Task: estimate the r2SCAN+rVV10 result for NaBa3Ru (space group P6_3/mmc).
Answer: calculated band-gap energy 0.00 eV